Simulation summary

[RPBE] niobium(III) nitride (space group Fm-3m), (110) biaxial tension, equal in-plane strains, zero out-of-plane normal stress (remark: not checked against measurements; in r2SCAN the structure is unstable, or nearly so, even before it's strained; earlier instabilities weren't tested): ideal biaxial tensile strength σ_id (first peak in true stress) = 51.9 GPa, in-plane equibiaxial strain ΔL/L_0 at the stress peak = 26 %